r2SCAN + T-matrix and Boltzmann transport gives vanadium replacing indium in cubic indium arsenide (F-43m) (RTA at 300 K, 1×10^20 uncharged defects per cm³, each with 2 unpaired electrons) (remark: this method missed its lab check; leaves out scattering by the defect's spin or reorientation; the host's gap nearly or wholly closes in this functional) an upper cutoff frequency for 50% of the cumulative phonon thermal conductivity of 1.0 THz and a phonon mean free path Λ corresponding to a normalized cumulative thermal conductivity of 50% of 370 nm. r2SCAN+rVV10 predicts that the band of the antisymmetric N-H stretch of hydrogen-bonded NH2 bonded to Si (one mode per cell) at the reacting site after the step N-H* + HfCl4 → N-HfCl3* + HCl on β-Si<sub>3</sub>N<sub>4</sub>(10-10) covered with NH<sub>2</sub> (4.5 nm⁻²) and NH (4.5 nm⁻²) (computational cell 1.3 nm² in area) (remark: such values missed their lab check in r2SCAN+rVV10; the product may have lower forms; rough for a hydrogen-bonded group) has a Morse-estimated fundamental ν<sub>01</sub> of 3377 1/cm. harmonic transition-state theory on r2SCAN+rVV10//rev-vdW-DF2 gives the reaction Al(CH3CH(CH2)CH3)2I* → Al(CH3CH(CH2)CH3)I* + CH3CH(CH2)CH3* on Al/Cu-terminated η2-CuAl(001) (axes b < c < a) (remark: the same calculation in rev-vdW-DF2 missed its lab check on barriers; no saddle was found on the path) a log10 k<sub>fwd</sub> (s⁻¹) at 200 °C of 12.5, a log10 k<sub>fwd</sub> (s⁻¹) at 300 °C of 12.7, a log10 k<sub>fwd</sub> (s⁻¹) at 400 °C of 12.8, a log10 of the reverse rate constant in s⁻¹ at 300 °C, per site at unit coverages of 12.0 and a log10 of the reactive sticking coefficient at 300 °C of 0.0. optB88-vdW on rev-vdW-DF2 geometries gives an ordered monolayer of the amine C6H7N (R-NH2 → RNH2*, R = phenyl) on unpassivated (110) face of rutile-structured GeO<sub>2</sub> (areal density 3.74 nm⁻², 2-molecule supercell) (remark: this kind of calculation missed its lab check; sensitive to the slab's thickness; such changes were mostly too negative; not every molecule is bonded to the surface) a work function change upon coating (vacuum level shift, no band bending) of -2.86 eV. DD-PBE0 on HSE06 geometries predicts that the fluorine interstitial paired with boron replacing gallium in wurtzite gallium nitride (charge 0, spin 1/2, about Cs symmetry, nucleus: Ga with 4 N at 1.94 to 1.96 Å, 2.97 Å from the atom with the most spin, mean of 2 alike) (remark: the isotropic part lacks core polarization) has an isotropic hyperfine parameter a(⁶⁹Ga) of -3.16 MHz and a b(⁶⁹Ga) (axial hf term, A∥ = a + 2b) of 0.59 MHz. r2SCAN on r2SCAN+rVV10 geometries predicts that an F atom (bonded to Mo; F-Mo 1.86 Å; one of 2 alike) of intact adsorbed MoF6 on clean Al(111) surface (at a coverage of 0.91/nm²) (remark: at best metastable, as a reacted form is lower; a charge-transfer final state, so the main line may lie higher) has an atoms-in-molecules (AIM) charge on F with the core vacancy present and its charge counted of 0.02 e and a number of electrons gained by the adsorbate on core-hole formation from Bader analysis, which overestimates the charge transfer of 0.82. r2SCAN meta-GGA gives an O atom (neighbours Ga at 1.83 Å (which has 4 O), Ga at 1.89 Å (4 O), Ga at 1.94 Å (5 O)) in a-Ga<sub>2</sub>O<sub>3</sub> (defect-free, melt-quenched sample 6) (remark: not checked against measurements; a learned potential made the glass) an initial-state O 1s core-level binding energy shift relative to the O average in the defect-free film of 0.42 eV. r2SCAN on PBEsol geometries gives Re randomly substituted for Ru in ruthenium (P6<sub>3</sub>/mmc) (concentration of 25.0 per 100 host sites) an approximate relative contribution of ruthenium to the PDOS at E<sub>F</sub> of 79 % and an approximate relative contribution of rhenium to the PDOS at E<sub>F</sub> of 21 %. r2SCAN meta-GGA gives sulfur replacing oxygen in alpha-quartz silica (P3<sub>2</sub>21) (charge state +1, C1 symmetry) an average distance between the defect S atom and 2 neighboring Si atoms of 2.172 Å and a net μ<sub>spin</sub> of 1 μ_B. PBEsol on HSE06 geometries gives Ca on Y's site next to F on O's site in cubic Y2O3 (Ia-3) (charge +1, spin 1/2, on the Y site with 6 O at a mean 2.28 Å, about C1 symmetry, nucleus: Y with 6 O at 2.22 to 2.31 Å, 2.31 Å from the atom with the most spin) (remark: the isotropic part lacks core polarization) a ⁸⁹Y isotropic hyperfine coupling constant of 5.69 MHz and a ⁸⁹Y uniaxial hyperfine constant (A∥ − a<sub>iso</sub>)/2 of 0.24 MHz. ωB97X-D3(BJ) predicts that gaseous Y(NH2)(NEtMe)2 (name: amidobis(ethylmethylamido)yttrium) has an Y–N distance (center to ligand) of 2.168 Å, a smallest ∠(N–Y–N) of 116 ° and a maximum N-Y-N angle of 122 °. RPBE predicts that diffusive transport of Al in a bulk bcc Mo matrix (remark: the same calculation in r2SCAN missed its lab check) has an energy of substitutional Al relative to the lowest-energy Al configuration there of 0.00 eV and a relative energy of the substitutional Al–vacancy pair on Mo sites, referenced to the most stable Al state there of 2.67 eV.